First-principles data

EuZr(BO3)2 (R-3)
functional: r2SCAN+SOC
anisotropy constant K: -0.60 MJ/m³
E_MAE: -0.46 meV per magnetic atom

zeta-diniobium pentoxide, Nb vacancy (V_{Nb}), in the growth environment that most promotes this defect
functional: r2SCAN with HSE06 band edges
E_f(q = +3, EF = E_VBM): 2.79 eV
E_f(q = +2, EF = E_VBM): 3.92 eV
E_f(q = +1, EF = E_VBM): 5.47 eV
E_f(q = 0, EF = E_VBM): 6.64 eV
E_f(q = -1, EF = E_VBM): 8.10 eV
E_f(q = -2, EF = E_VBM): 10.76 eV

La2FeN2 (I4/mmm)
functional: r2SCAN+SOC
anisotropy constant K: 0.13 MJ/m³
E_MAE: 0.071 meV per magnetic atom

γ-CuI (F-43m), on the r2SCAN+rVV10 structure
functional: G0W0 and the Wannier-Mott model, for the lowest exciton, which may be dark or indirect
remark: with the binding by the Wannier–Mott model
theoretical Eg^opt: 2.92 eV
observed: band gap 3.06 eV (sphalerite, 298 K)

Ca3IrIn3Ge2 (P-62m), 193Ir Mössbauer spectrum
functional: DFT-r2SCAN
Ir quadrupole splitting: 1.01 mm/s
electric field gradient (EFG) Vzz at iridium nuclei: 6.54 ×10²¹ V/m²
EFG asymmetry parameter η at the Ir site: 0.00

Ni3VSe3S (R3m)
functional: DFT-HSE06
theoretical smallest direct gap: 1.39 eV

PtCu5Au2 (I4/mmm), gold-197 Mössbauer spectra
functional: DFT-r2SCAN
Au quadrupole splitting: 1.04 mm/s
electric field gradient (EFG) Vzz at gold nuclei: 9.85 ×10²¹ V/m²
EFG asymmetry parameter η at the Au site: 0.00

Cu2HgGeSe2S2 (C2)
functional: GW (G₀W₀@HSE06)
theoretical smallest direct gap: 0.96 eV

rock-salt sodium hydride, Schottky reaction creating one anion and one cation vacancy
functional: CCSD(T) embedded in RPA+
remark: The program warned of coarse_exchange_mesh and cutoff_below_recommended; not checked against measurements
formation energy at infinite separation (fully ionized defects): 2.04 eV

P-62m Pd2Si(10-10) on C2/c SrSiO3(10-1)
functional: r2SCAN+rVV10
remark: this method failed a lab check: work of separation
interfacial work of separation: 0.97 J/m²

BiSbTe3 (P2/m), Sb-site Mn (Mn_{Sb}), in the growth environment that most promotes this defect
functional: r2SCAN+rVV10 with HSE06 band edges
remark: further charges may be stable
formation energy with the Fermi level at midgap: 0.12 eV

hcp thulium
functional: r2SCAN+D3
remark: 4f moments left out
spin contribution to the Tm magnetic moment: 0.33 Bohr magnetons
observed: ordered moment 7 μB (hexagonal, for Tm, neutron diffraction)